hybrid DFT (HSE06) predicts that defect complex of an oxygen vacancy and an added hydrogen atom near the a-HfO<sub>2</sub>/a-SiO<sub>2</sub> heterointerface (2.7 Å deep in a-HfO<sub>2</sub>, measured from interface 1) (remark: one site in one model; this method missed its lab check) has an isotropic 177Hf hyperfine parameter at the most spin-polarized atom in charge state 0 of 17.5 MHz.
hybrid DFT (HSE06) predicts that defect complex V_O + 2 H near the heterointerface of an amorphous HfO<sub>2</sub> film on amorphous Al<sub>2</sub>O<sub>3</sub> (0.1 Å deep in a-Al<sub>2</sub>O<sub>3</sub>, measured from interface 1) (remark: one site in one model; the passivant doesn't stay bonded at the defect; this method missed its lab check) has an isotropic 177Hf hyperfine parameter at the most spin-polarized atom in charge state +3 of 279.8 MHz.